DFT results

Formula	Case	Theory	Remark	Result
amorphous InGaZnO4 (cooled at 270 K/ps)	Zn atom (bonded to 5 O; 3.59 Å from the defect) at an O vacancy (charge 0; the missing O was bonded to 1 Ga and 2 Zn; nearest metals Ga at 1.5 Å, Zn at 1.7 Å, Zn at 1.9 Å, Ga at 2.7 Å and Ga at 2.7 Å)	r2SCAN meta-GGA	such values missed their lab check; a learned potential made the glass; includes a lasting rearrangement of the glass	⁶⁷Zn NMR quadrupolar coupling parameter C_Q 19.2 MHz; quadrupolar asymmetry 0.28
amorphous In-Zn-O with In:Zn = 1:3	Zn atom (bonded to 4 O; 3.68 Å from the defect) at interstitial H (charge -1; as H on metal; nearest metals Zn at 1.8 Å, Zn at 1.9 Å, In at 2.1 Å, Zn at 2.9 Å and Zn at 3.0 Å)	r2SCAN meta-GGA	such values missed their lab check; a learned potential made the glass; usually not the lowest form at this charge	⁶⁷Zn NMR quadrupolar coupling parameter C_Q 30.7 MHz; quadrupolar asymmetry 0.63
amorphous In-Ga-Zn oxide (In:Ga:Zn = 1:1:2)	Zn atom (bonded to 4 O; 3.72 Å from the defect) at interstitial H (charge +1; as a hydroxyl; nearest metals Zn at 2.6 Å, In at 2.6 Å, In at 2.8 Å, Zn at 2.8 Å and Ga at 3.0 Å)	HSE06 on r2SCAN geometries	such values missed their lab check; a learned potential made the glass	⁶⁷Zn NMR quadrupolar coupling parameter C_Q 29.3 MHz
amorphous Ga-Zn-O with Ga:Zn = 1:5	Zn atom (bonded to 4 O; 3.03 Å from the defect) (the higher in coupling of 2 such) at an O vacancy holding two H (charge 0; as two H on metals; the missing O was bonded to 2 Ga and 1 Zn; nearest metals Ga at 1.7 Å, Zn at 1.9 Å, Ga at 2.9 Å, Zn at 3.4 Å and Zn at 3.6 Å)	HSE06 on r2SCAN geometries	such values missed their lab check; a learned potential made the glass; includes a lasting rearrangement of the glass	⁶⁷Zn NMR quadrupolar coupling parameter C_Q -18.0 MHz
amorphous InGaZnO_x (In/Ga/Zn molar ratio 2/1/3)	Zn atom (bonded to 4 O; 3.19 Å from the defect) at interstitial H (charge +1; as a hydroxyl; nearest metals Zn at 2.3 Å, In at 2.3 Å, Zn at 2.4 Å, Ga at 2.7 Å and Zn at 3.0 Å)	HSE06 on r2SCAN geometries	such values missed their lab check; a learned potential made the glass	⁶⁷Zn NMR quadrupolar coupling parameter C_Q 32.6 MHz